Calculated properties

| compound | symmetry | case | functional | remark | result |
|---|---|---|---|---|---|
| gaseous ZnI2 | - | - | PBE0-D3(BJ) | - | dipole moment 0.00 D; HOMO energy -7.86 eV; calculated HOMO-LUMO gap 5.98 eV; zero-point energy 3.8 kJ/mol; standard entropy at 298 K 309 J/(mol K); harmonic wavenumber of the strongest infrared band 344 cm-1 |
| F-43m 3C-SiC with 0.926% P occupancy of the Si site (4.5×10²⁰ cm⁻³) | - | neutral dopants on a regular lattice, r2SCAN cell of the dopant-free crystal, SOC off | TASK on r2SCAN geometries | the same calculation in HSE06 missed its lab check | calculated change in the band gap on doping (between the host-like band edges) -0.021 eV |
| amorphous mixed oxide of indium, gallium and zinc in the atomic proportions 4:2:3 | - | O atom (neighbours Zn at 2.04 Å (which has 4 O), In at 2.16 Å (5 O), In at 2.25 Å (5 O), In at 2.27 Å (6 O); 2.88 Å from the defect) at an O vacancy (charge 0; the missing O was bonded to 2 In and 2 Ga; nearest metals Ga at 1.5 Å, Ga at 1.9 Å, In at 2.4 Å, In at 2.5 Å and Zn at 3.5 Å), broadened by 1 eV, energy scale aligned to the experimental peak of ZnO | r2SCAN with half a core hole | not checked against measurements; a learned potential made the glass; it may ionize in a larger cell | peak cross-section of the O K-edge absorption (1st of 2 peaks) 1.25 Mb; peak cross-section of the O K-edge absorption (2nd of 2 peaks) 0.80 Mb |
| the reaction Mo(C6H6)2(g) + 4 SiH3Cl(g) → MoSi2(s) + 2 C6H6(g) + 2 SiCl2(g) + 6 H2(g) | - | - | rev-vdW-DF2 | this method missed its lab check, putting depositions too far uphill | electronic reaction energy -0.68 eV; reaction free energy with each gas at 1 bar (200 °C) -3.85 eV; reaction free energy with each gas at 1 bar (300 °C) -4.45 eV; reaction free energy with each gas at 1 bar (400 °C) -5.05 eV |
| aqueous cleavage of the Si-O bond of SiF2-O in the ring SiF2O(SiH2O)4 (a cluster model of SiO2) by H3PO4 | - | with 3 extra explicit water molecules and 1 M etchant, via an associative route | ωB97M-V/SMD//B3LYP-D4 | this method missed its lab check | Gibbs energy of the reactant complex relative to the separated reactants (25 °C) 21.9 kJ/mol; Gibbs energy of the first transition state relative to the separated reactants (Si-O forms, 25 °C) 25.3 kJ/mol; Gibbs energy of the first intermediate relative to the separated reactants (adduct, 25 °C) 20.0 kJ/mol; Gibbs energy of the second intermediate relative to the separated reactants (adduct, 25 °C) 44.1 kJ/mol; Gibbs energy of the third transition state relative to the separated reactants (Si-O breaks, 25 °C) 49.5 kJ/mol; Gibbs energy of the product complex relative to the separated reactants (25 °C) 46.3 kJ/mol |
| Ni(cyclo[CCHCHCHCH])Cp adsorbed on Ni(111) | - | - | r2SCAN+rVV10//rev-vdW-DF2 | the same calculation in rev-vdW-DF2 missed its lab check | formation energy (against Ni(s), CH4(g) and H2(g)) 11.05 eV |
| gas-phase reaction GaH2(OtBu) → GaH2(OH) + Me2C=CH2 | - | - | ωB97M-V//PBE0-D3(BJ) | not checked against measurements | activation enthalpy at 298 K (one step) 248.5 kJ/mol; Gibbs energy of activation at 298 K and 1 bar (one step) 244 kJ/mol; Gibbs energy of activation at 500 K and 1 bar (one step) 242 kJ/mol; Gibbs energy of activation at 700 K and 1 bar (one step) 239 kJ/mol |
| S-site C in free-standing 1T-HfS2 single layer | - | - | r2SCAN+rVV10 | the same atoms are lower as another defect; one charge is never the lowest in HSE06 (negative U); such values missed their lab check | transition level above valence band (0/-1) 0.85 eV; transition level below conduction band (0/-1) 0.78 eV; transition level relative to the vacuum level (0/-1) -5.86 eV |
| a free-standing (111) film of 5 cation layers cut from polar orthorhombic (Pca21) HfO2 | - | polar axis c, with 1 H2O taken up on each face per 45 Å² cell | r2SCAN+rVV10 | not checked against measurements | mean bond length of O bound to 2 cations (at the polarization's positive face) 2.06 Å; mean Bader charge of O bound to 2 cations (at the polarization's positive face) -1.32 e; mean bond length of O bound to 3 cations (at the polarization's positive face) 2.12 Å; mean Bader charge of O bound to 3 cations (at the polarization's positive face) -1.32 e; mean bond length of O bound to 4 cations (at the polarization's positive face) 2.16 Å; mean Bader charge of O bound to 4 cations (at the polarization's positive face) -1.34 e |
| amorphous TiO2 surface bearing 4.1 OH groups per nm² | - | tricarbonyl(trimethylenemethane)ruthenium adsorbed on a full inhibitor layer of butylphosphonic acid (bound by BuPO3H2 + OH* → PC4H10O3* + H2O; 3.4 per nm²), 1.46 nm² supercell | r2SCAN+rVV10 | one patch of a glass that a learned potential made | shortest distance from the molecule's O to an inhibitor's H 2.32 Å; height of the precursor's Ru above the undisturbed layer's top heavy atom -0.1 Å; net Bader charge of the adsorbed molecule 0.00 e |
| single gas-phase pair of neutral S and Os atoms | - | lowest electronic state found, relative to the separated-atom limit | scalar-relativistic LDA | not checked against measurements; lacks spin-orbit coupling, which matters here | interaction energy (1 Å apart) 120.4 eV; interaction energy (1.1 Å apart) 72.88 eV; interaction energy (1.2 Å apart) 42.52 eV; interaction energy (1.3 Å apart) 23.49 eV; interaction energy (1.4 Å apart) 11.47 eV; interaction energy (1.5 Å apart) 3.900 eV |
| RuF5 + SiH2Cl2 → RuClF4 + SiH2ClF (gas-phase ligand exchange) | - | - | PBE0-D3(BJ)//ωB97X-D3(BJ) | not checked against measurements | reaction enthalpy at 298 K -103.4 kJ/mol |
| Cl on Sb's site in free-standing monolayer antimonene (buckled honeycomb) | - | - | HSE06 | the same atoms are lower as another defect; such sites, shapes and spins missed their lab check | net spin moment (charge +1) 1 μB; distance from the Cl atom to its nearest neighbour, Sb (charge +1) 2.62 Å; Bader charge of the Cl atom (charge +1) -0.59 e; net spin moment (charge 0) 0.0 μB; distance from the Cl atom to its nearest neighbour, Sb (charge 0) 2.40 Å; Bader charge of the Cl atom (charge 0) -0.61 e |
| amorphous In-Ga-Zn oxide (In:Ga:Zn = 5:1:3) | - | O atom (neighbours In at 2.08 Å (which has 5 O), In at 2.16 Å (6 O), In at 2.19 Å (5 O), In at 2.33 Å (6 O); 2.54 Å from the defect) at an O vacancy (charge 0; the missing O was bonded to 3 In and 1 Zn; nearest metals Zn at 1.6 Å, In at 2.0 Å, In at 2.2 Å, In at 2.4 Å and In at 3.6 Å) | r2SCAN | such values missed their lab check; a learned potential made the glass; it may ionize in a larger cell; the sign means little, as η is near 1 | quadrupole coupling C_Q of ¹⁷O 2.54 MHz; field-gradient asymmetry η 0.97 |
| TiO2 (rutile phase, 8-f.u. supercell, 1 Ti replaced with Ge) | - | film orientation (110), coherent with RuO2 substrate, space group Cm (No. 8), ideal rutile basis with a ≤ b, single domain, temperature 0 K, constant strain | r2SCAN+rVV10 with PBEsol's Born charges and ε∞ | this method missed its lab check; for one orientation of the dopants; the cell is polar, so this may be a frozen ferroelectric's response; undoped rutile TiO2 comes out much too soft | permittivity between fields of ±1 MV/cm (normal to the film) 143; polarization induced by 1 MV/cm (normal to the film, in the stiffer sense) 10.37 μC/cm²; energy density stored at 1 MV/cm (normal to the film, in the stiffer sense) 4.67 J/cm³ |
| SnF4(001) | - | reaction Sn(acac)3* + F* + Hacac(g) → Sn(acac)4* + HF(g) at a top Sn atom (originally bonded to 6 F), 1.65 nm² cell | rev-vdW-DF2//r2SCAN+rVV10 | not checked against measurements; a state is an ion pair, not a neutral adsorbed molecule; a state may be metastable; crowded by its periodic images | reaction energy of the ligand's uptake 0.28 eV |
| aluminum nitride | P63mc | ordered alloy with yttrium at a site fraction x = 1/4 on the aluminum sublattice, B4 parent lattice, cell formula Al3YN4, cell symmetry P3m1, total charge 0, complete (0001) planes of Y, [0001] tensile test under uniaxial stress conditions | r2SCAN | - | transverse strain (along [2-1-10], at 1% tensile strain) -0.3 %; transverse strain (along [2-1-10], at 2.5% tensile strain) -0.6 %; transverse strain (along [2-1-10], at 5% tensile strain) -1.1 %; transverse strain (along [2-1-10], at 7.5% tensile strain) -1.4 %; transverse strain (along [2-1-10], at 10% tensile strain) -1.7 %; transverse strain (along [2-1-10], at 12.5% tensile strain) -1.9 % |
| the reaction SiF(CH3)2* → SiFCH3* + CH3* on W(110) | - | - | rev-vdW-DF2 | - | Si-C distance in the transition state (breaking bond) 2.31 Å; magnitude of the transition state's imaginary frequency (rigid slab) 111 cm-1; net Bader charge on the adsorbate in the transition state -0.56 e; zero-point correction to the forward barrier -0.05 eV |
| GaN(0001)–HfO2 interface structure | - | mean line of the regular N atoms inside the GaN in a stack | PBEsol on HSE06 geometries | one small model of the interface | standard deviation over atoms of the initial-state N 1s shift 0.05 eV |
| hexagonal Al3CaPd2 | P6/mmm | r2SCAN-optimized geometry | r2SCAN + Boltzmann transport with a constant mean free path | not checked against measurements | transverse orbital magnetoresistance Δρ/ρ (averaged over three axes, with field times mean free path at 100 T nm) 7.9 %; transverse orbital magnetoresistance Δρ/ρ (averaged over three axes, with field times mean free path at 1000 T nm) 130 %; longitudinal orbital magnetoresistance Δρ/ρ (averaged over three axes, with field times mean free path at 100 T nm) 3.3 %; longitudinal orbital magnetoresistance Δρ/ρ (averaged over three axes, with field times mean free path at 1000 T nm) 37 % |
| clean ruthenium (0001) surface | - | reaction Hf(OtBu)4 → C16H35HfO4* + H* (by C-H scission; Hf(OtBu)4 = tetrakis(tert-butoxo)hafnium) at a full inhibitor layer of acetic acid (bound by AcOH → C2H3O2* + ½ H2; 7.6 per nm²), A = 1.57 nm², P = 10 Pa | transition-state theory on rev-vdW-DF2//r2SCAN+rVV10 | not checked against measurements; from a constrained structure, not a true saddle; the final products' energy is unknown; the inhibitors move aside, over an unknown barrier; with estimated vibrations | log10 of the net rate per site in s⁻¹, ignoring competing reactions (150 °C) -55.4; log10 of the net rate per site in s⁻¹, ignoring competing reactions (250 °C) -45.9; log10 of the net rate per site in s⁻¹, ignoring competing reactions (350 °C) -39.4 |
| wurtzite gallium(III) nitride | - | Os_Ga center, spin-polarized, total moment 0 μB at charge state +1 and 1 μB at charge state 0 | r2SCAN + one-dimensional multiphonon theory with HSE06 coupling | one charge would lose its carrier to a band; other routes probably dominate; such values missed their lab check badly, and real capture can be far faster | direct multiphonon capture cross-section at 300 K (electron capture at charge +1) 3.2e-17 cm² |
| the reaction Ti(N(CH3)2)Cp(NH)* → TiCp(NH)* + N(CH3)2* on N/Ti-terminated TiN(100) | - | - | harmonic transition-state theory on rev-vdW-DF2 | this method missed its lab check on barriers | log10 of the forward rate constant in s⁻¹ (200 °C) -5.1; log10 of the forward rate constant in s⁻¹ (300 °C) -1.8; log10 of the forward rate constant in s⁻¹ (400 °C) 0.5; log10 of the backward rate constant in s⁻¹ (300 °C, per site at unit coverages) 7.2 |
| gaseous SrCl2⁺ | - | doublet, cation of: strontium dichloride | ωB97X-D3(BJ) | - | Sr-Cl distance (center to ligand) 2.628 Å; Cl-Sr-Cl angle 60 degrees |